Computed values

MACE-MPA-0 (machine-learned potential) predicts that the (11$\bar{2}$0) surface plane of rhombohedral copper chromium sulfide CuCrS$_2$ (R3m) (6.9 Å slab) has a surface formation energy of 0.51 J m-2.
PBE+rVV10L gives a thin (111)-oriented layer of intermetallic Zr$_3$Al (around 8 Å in thickness) a work function φ of 4.13 eV.
r2SCAN meta-GGA predicts that a neutral Al-on-Ga antisite (4-fold site) in Ga2AlN2As (P3m1) (24-atom cell, from the pure elements) (remark: doubtful: it includes the strain energy of another functional's geometry) has an E$_f$ of -0.88 eV.
DFT (PBEsol) gives tetragonal intermetallic NiAg$_3$ (P4/mmm) an average band velocity magnitude at E$_F$ of 5.421 10⁵ m/s.